DFT results

Calculations on an In atom (neighbours O at 2.13, 2.14, 2.15, 2.16 and 2.25 Å; nearest metal In at 3.18 Å; 4.89 Å from the defect) at an O vacancy with one H 2.7 Å away (charge 0; as H on metal; the missing O was bonded to 1 In, 1 Ga and 1 Zn; the metals nearest to the vacant site are In at 2.0 Å, Zn at 2.1 Å, Zn at 2.3 Å, Zn at 3.1 Å and In at 3.2 Å) in amorphous InGaZnO₄ (a-InGaZnO₄) with HSE06 on r2SCAN geometries (remark: not checked against measurements; a learned potential made the glass; the structure isn't a minimum in HSE06; it may ionize in a larger cell; this method's Ga and In couplings were 30 to 70% too small in two measured radicals; the isotropic part lacks core polarization; this form is never the stable one in HSE06) yield a ¹¹⁵In hyperfine tensor average (A_xx + A_yy + A_zz)/3 of 263 MHz, a ¹¹⁵In hyperfine interaction along the principal axis of weakest coupling of 259 MHz, an A_mid(¹¹⁵In) (hyperfine principal value of intermediate magnitude) of 259 MHz and an A_max(¹¹⁵In) (hyperfine principal value of largest magnitude) of 271 MHz.